Computed values

transition-state theory on rev-vdW-DF2//r2SCAN+rVV10 (no better than guessing on published processes) predicts that the initial uptake of bis(acetylacetonato)dicarbonylruthenium with no inhibitor on bare Ru(0001) compared with β-Si<sub>3</sub>N<sub>4</sub>(0001) terminated by 6.0 OH and 6.0 NH groups per nm² (precursor gas at 10 Pa) (remark: this method missed its lab check on sticking probabilities; first steps on ideal surfaces, not a film's selectivity; the slab has a lower form; this approach missed its lab check on selectivity; uptake on Ru(0001) may be too high; uptake on hydroxylated Si3N4 may be too low) has a log₁₀(r(Ru(0001))/r(hydroxylated Si<sub>3</sub>N<sub>4</sub>)), T = 150 °C of 12.4, a log₁₀(r(Ru(0001))/r(hydroxylated Si<sub>3</sub>N<sub>4</sub>)), T = 250 °C of 11.3 and a log₁₀(r(Ru(0001))/r(hydroxylated Si<sub>3</sub>N<sub>4</sub>)), T = 350 °C of 10.5.